Formula & Space group & Functional & ε∞ (r2SCAN) \\
\hline
TiAlLaSrO6 & R3, rhombohedral & r2SCAN meta-GGA & 4.76 \\
Na3As (sodium arsenide) & P63cm, hexagonal & r2SCAN meta-GGA & 7.42 \\
Be2Cu3B3Te8 & P-4, tetragonal & r2SCAN meta-GGA & 9.93 \\
Mo6La3PbO24 & P1, triclinic & r2SCAN meta-GGA & 4.10 \\
Al2ZnSiN4 & Cm, monoclinic & r2SCAN meta-GGA & 4.53 \\
ZnBeTe2 & Pna21 & r2SCAN meta-GGA & 7.29 \\
Be2CdHgTe4 & I-4, tetragonal & r2SCAN meta-GGA & 8.39 \\
GaBF4 & Pnma, orthorhombic & r2SCAN meta-GGA & 2.40 \\
Al2MgGeAs4 & I-42m, tetragonal & r2SCAN meta-GGA & 9.14 \\
PbSrSeS & P4/mmm, tetragonal & r2SCAN meta-GGA & 9.91 \\
Al6InCu7O14 & R-3, rhombohedral & r2SCAN meta-GGA & 5.18 \\
Ag2RaSiSe4 & I222, orthorhombic & r2SCAN meta-GGA & 6.34 \\
Cd2Li3SbO6 & Fddd, orthorhombic & r2SCAN meta-GGA & 4.02 \\
NbO(PO4) (niobium oxyphosphate) & P4/n, tetragonal & r2SCAN meta-GGA & 3.81 \\
YCsO2 & P63/mmc, hexagonal & r2SCAN meta-GGA & 3.83 \\
InAg3F6 & R-3, rhombohedral & r2SCAN meta-GGA & 3.07 \\